{"compound": "ordered Ta0.375Nb0.625P", "space_group": "No. 1", "system": "neutral tantalum-site vacancy (V_Ta) (site 1 of 2), 32 atoms per supercell", "method": "DFT-r2SCAN", "mean outward NN displacement Δr around the defect [Å]": -0.012, "largest atomic shift in the host crystal [Å]": 0.074}